{"formula": "Bi2CsF7", "sg": "Cmmm, orthorhombic", "case": "uniaxially strained by +0.75% along [001]", "xc": "PBEsol", "minimum optical phonon frequency ω_min at the Γ point (imaginary modes negative) [cm⁻¹]": -38.26}
{"formula": "AlWO4", "sg": "C2/m, monoclinic", "case": "(010) biaxial strain, ε = +0.5%", "xc": "PET-OMat-S+D3(BJ) (machine-learned potential)", "remark": "doubtful", "minimum optical phonon frequency ω_min at the Γ point (imaginary modes negative) [cm⁻¹]": 151.2}
{"formula": "AgHgInS3", "sg": "Cm", "xc": "PBEsol", "minimum optical phonon frequency ω_min at the Γ point (imaginary modes negative) [cm⁻¹]": 25.55}
{"formula": "stannite-type SnHgCu2S4", "xc": "PBEsol", "minimum optical phonon frequency ω_min at the Γ point (imaginary modes negative) [cm⁻¹]": 45.14, "average κ_L at 300 K [W/mK]": 2.615, "κ_L perpendicular to c at 300 K [W/mK]": 2.936, "orientation-averaged phonon thermal conductivity at 300 K for isotopically pure material [W/mK]": 2.642}
{"formula": "BiInRb2", "sg": "Cmcm, orthorhombic", "case": "using the Rb2AuBi cell parameters", "xc": "HSE06", "minimum optical phonon frequency ω_min at the Γ point (imaginary modes negative) [cm⁻¹]": -85.47}
{"formula": "argon", "sg": "P6_3/mmc, hexagonal", "case": "3 GPa", "xc": "optB86b-vdW", "minimum optical phonon frequency ω_min at the Γ point (imaginary modes negative) [cm⁻¹]": 67.58}
{"formula": "dinickel germanide", "sg": "P6_3/mmc, hexagonal", "case": "+1% (11-20) biaxial strain, out-of-plane dimension fixed", "xc": "HSE06", "minimum optical phonon frequency ω_min at the Γ point (imaginary modes negative) [cm⁻¹]": 95.58}
{"formula": "In5N2P2As", "sg": "R3m, rhombohedral", "case": "+2.4% (0001) biaxial strain, out-of-plane dimension fixed", "xc": "PET-MAD-S 1.6 (machine-learned potential)", "minimum optical phonon frequency ω_min at the Γ point (imaginary modes negative) [cm⁻¹]": 36.24}
{"formula": "W2NbTa3", "sg": "P4/mmm, tetragonal", "xc": "SevenNet-0 (machine-learned potential)", "minimum optical phonon frequency ω_min at the Γ point (imaginary modes negative) [cm⁻¹]": 56.22}
{"formula": "ScTlF6", "sg": "R-3, rhombohedral", "case": "20 GPa", "xc": "r2SCAN", "minimum optical phonon frequency ω_min at the Γ point (imaginary modes negative) [cm⁻¹]": -42.08}
{"formula": "Fe5Mn", "sg": "F-43m, cubic", "case": "5 GPa", "xc": "HSE06", "remark": "doubtful: the run may have ended in a false, metastable or unconverged electronic or spin state", "minimum optical phonon frequency ω_min at the Γ point (imaginary modes negative) [cm⁻¹]": -128.8}
{"formula": "GaAl3Fe4Ge4", "sg": "I4mm, tetragonal", "xc": "r2SCAN", "minimum optical phonon frequency ω_min at the Γ point (imaginary modes negative) [cm⁻¹]": 124.8}
{"formula": "Au2CaBaP2", "sg": "P-3m1, trigonal", "xc": "PBEsol", "minimum optical phonon frequency ω_min at the Γ point (imaginary modes negative) [cm⁻¹]": 58.34}
{"formula": "SnPtS", "sg": "Pca2_1, orthorhombic", "xc": "PET-MAD-S 1.6 (machine-learned potential)", "minimum optical phonon frequency ω_min at the Γ point (imaginary modes negative) [cm⁻¹]": 88.28, "average κ_L at 300 K [W/mK]": 15.33, "orientation-averaged phonon thermal conductivity at 300 K for isotopically pure material [W/mK]": 15.91}
{"formula": "Ge4RuP4", "sg": "P1, triclinic", "case": "(001) biaxial strain, ε = +3%", "xc": "HSE06", "minimum optical phonon frequency ω_min at the Γ point (imaginary modes negative) [cm⁻¹]": 136.9}
{"formula": "In4PAsSb2", "sg": "P-4m2, tetragonal", "xc": "r2SCAN", "minimum optical phonon frequency ω_min at the Γ point (imaginary modes negative) [cm⁻¹]": 39.48}
{"formula": "ZnCd2Mg2Te5", "sg": "R3m, rhombohedral", "xc": "PBEsol", "minimum optical phonon frequency ω_min at the Γ point (imaginary modes negative) [cm⁻¹]": 20.17, "average κ_L at 300 K [W/mK]": 4.289, "κ_L perpendicular to c at 300 K [W/mK]": 4.696, "phonon thermal conductivity along the c-axis at 300 K [W/mK]": 3.475, "orientation-averaged phonon thermal conductivity at 300 K for isotopically pure material [W/mK]": 4.372}
{"formula": "InHg2CuSe4", "sg": "I-4, tetragonal", "case": "(001) biaxial strain, ε = -0.5%", "xc": "r2SCAN", "minimum optical phonon frequency ω_min at the Γ point (imaginary modes negative) [cm⁻¹]": 27.46}
{"formula": "pyrite-type GeN2", "sg": "Pa-3", "xc": "r2SCAN", "minimum optical phonon frequency ω_min at the Γ point (imaginary modes negative) [cm⁻¹]": 226.9, "one-third of the trace of the high-frequency dielectric tensor": 6.698, "direction-averaged n(0)": 2.588, "birefringence (n_e − n_o)": 0.000}
{"formula": "AuRbCsCl", "sg": "F-43m, cubic", "xc": "PET-MAD-S 1.6+D3(BJ) (machine-learned potential)", "minimum optical phonon frequency ω_min at the Γ point (imaginary modes negative) [cm⁻¹]": 62.61}
{"formula": "InCuAu4", "sg": "C2/m, monoclinic", "xc": "PBEsol", "minimum optical phonon frequency ω_min at the Γ point (imaginary modes negative) [cm⁻¹]": 49.26}
{"formula": "zircon-type lutetium orthovanadate", "xc": "PBEsol", "minimum optical phonon frequency ω_min at the Γ point (imaginary modes negative) [cm⁻¹]": 89.90, "average κ_L at 300 K [W/mK]": 6.468, "κ_L perpendicular to c at 300 K [W/mK]": 6.074, "phonon thermal conductivity along the c-axis at 300 K [W/mK]": 7.257, "orientation-averaged phonon thermal conductivity at 300 K for isotopically pure material [W/mK]": 6.473, "lab value": "thermal conductivity = 7.96 W/(m K) (zircon type, along a), thermal conductivity = 9.77 W/(m K) (zircon type, along c)"}
{"formula": "Mo4CoNb", "sg": "Cmm2, orthorhombic", "case": "(001) biaxial strain, ε = +1.6%", "xc": "PET-MAD-S 1.6 (machine-learned potential)", "minimum optical phonon frequency ω_min at the Γ point (imaginary modes negative) [cm⁻¹]": 50.49}
{"formula": "alpha-tin(II) sulfide", "sg": "Pnma, orthorhombic", "xc": "LDA", "remark": "doubtful: it relaxed to a cell whose proportions differ from the given one's by over 8%", "minimum optical phonon frequency ω_min at the Γ point (imaginary modes negative) [cm⁻¹]": 38.41}